First-principles data

Compound; Space group; Case; Method; Remark; Result
cubic gallium arsenide; #216; in shear on (001) along [100], other stresses relaxed; DFT (r2SCAN); not checked against measurements; critical engineering shear strain at the stress peak 29.9 %
hydroxylated monoclinic HfO2(-111) surface (2.3 terminal OH/nm², 2.3 bridging OH/nm²); -; C atom (bonded to O and Mo, and to O of the surface) of intact adsorbed Mo(CO)6, coverage 0.76 per nm²; PBEsol ΔSCF on r²SCAN+rVV10 geometries; "its lab check passed, but had no case like this; a bond of the surface opens; less sure, as electrons probably drifted into a level that the hole pulls down"; E_B(C 1s) (adsorbate-free surface E_vac = 0, calibrated to one experimental line) 292.16 eV
gas-phase dissociative electron attachment e⁻ + Al(SiMe3)Cl → Al(SiMe3) + Cl⁻; -; -; ωB97M-V//ωB97X-D3(BJ); not checked against measurements; thermodynamic energy threshold E_thr at 0 K 0.39 eV
gaseous pentaethoxotantalum (Ta(OEt)5); -; Ta atom (bonded to 5 O), isolated molecule; r²SCAN ΔSCF on r²SCAN+rVV10 geometries; "its lab check passed, but lacked some of these elements; its calibration, in a metal, may not carry over; less sure for a transition metal in a compound"; Ta 4f7/2 binding energy (referenced to the vacuum level, calibrated to one measured line) 31.16 eV